compound & symmetry & functional & density of electronic states g(E) within roughly 0.2 eV on either side of the Fermi level [states/eV per atom] & mean Fermi velocity ⟨v$_F$⟩ [10⁵ m/s] & isotropically averaged Drude plasma energy [eV] & bulk resistivity × MFP, directional mean [10⁻¹⁶ Ω m²] \\
\hline
Ta$_3$Si & #221 & r²SCAN & 0.889 & 3.204 & 4.721 & 9.042 \\